Computed values

ThCu5Sb3 (P21/m) / r2SCAN+rVV10 / volume: 19.0 Å³ per atom
AlPO4 (P21) / DD-RSH-CAM / computed band gap: 11.10 eV; vs measured: AlPO4 (phase not stated): optical gap = 8.1 eV